## wurtzite zinc(II) oxide [P6₃mc, No. 186], -1.5% (0001) biaxial strain
GLLB-SC results
harmonic mean of the directional hole effective masses: 0.650 m_0
experiment: unstrained ZnO (wurtzite, P63mc): hole mass 0.59 m_e (single value)

## zinc-blende aluminium arsenide [F4̄3m, No. 216], (111) in-plane biaxial strain of +2%, no out-of-plane cell relaxation
MS2 results
harmonic mean of the directional hole effective masses: 0.275 m_0
total energy per atom referenced to zero strain: 10.56 meV per atom
average in-plane stress (tensile positive): 3.547 GPa

## rhombohedral BaCO₃ (barium carbonate) [R3m, No. 160], +1.5% uniaxial deformation along [0001]
r²SCAN results
harmonic mean of the directional hole effective masses: 2.593 m_0

## GaYN2 [P-4m2]
PBEsol results
harmonic mean of the directional hole effective masses: 1.358 m_0
G_H: 32.62 GPa
polycrystalline Young's modulus (Hill): 90.65 GPa
elastic constant C11: 224.7 GPa
elastic constant C12: 67.51 GPa